First-principles data

[HSE06 at r2SCAN's lattice] GaN, S–vacancy defect pair (S_N–V_N), charge +1, C1 symmetry: average distance between the defect S atom and 4 neighboring Ga atoms = 2.283 Å